{"compound": "GaNi2Cu2Zr", "space_group": "Imm2", "system": "biaxially strained by +1% in the (001) plane", "method": "PET-OMat-S (machine-learned potential)", "softest optical mode frequency at q = 0 (negative if unstable) [cm-1]": 56.19}
{"compound": "GeSeS", "space_group": "P2/m", "method": "r2SCAN+D3(BJ)", "softest optical mode frequency at q = 0 (negative if unstable) [cm-1]": 95.69}